crystal, space group, case, theory, remark, result
Ba3ZnP2S, P4/mmm, "(110) surface, slab thickness = 13.2 Å", DFT (PBE), -, calculated minimum vertical band gap 0.482 eV
LiCuClBr, P3m1, -, DFT (PBEsol), -, ΔEf -1.0 eV/atom
Li4Zn4AsP3, P-43m, "tin-for-arsenic substitution, on 1 of 4 sublattice sites", PET-OMAD-S+D3(BJ) (machine-learned potential), -, substitution energy E_sub 2.1 eV
Li2TaNbO6, R-3, -, DFT (PBE), -, lowest q = 0 optical phonon frequency ν_opt (minus sign if imaginary) -113.8 cm^-1; ε∞ (isotropic average) 5.875; directionally averaged long-wavelength refractive index 2.424; optical birefringence (extraordinary minus ordinary) 0.113
Al2AsSb, R3m, "neutral missing aluminum atom (next to 3 As and 1 Sb), 28-atom simulation cell", DFT (r2SCAN), -, mean outward displacement of first-shell atoms from the defect site -0.107 Å; largest atomic shift in the host crystal 0.382 Å
monoclinic indium monoselenide, -, "atomically thin sheet, layer count 3", r2SCAN+D3(BJ), -, ionization potential (IP) 5.6 eV
MnFePtCo, P4mm, "(110) surface, slab thickness = 8.2 Å", DFT (PBE), -, calculated band gap 0.0 eV
NiCu5, P4/mmm, "(110) surface, slab thickness = 5.3 Å", rSCAN, doubtful, N(E) within ~0.2 eV of EF 0.454 states/eV per atom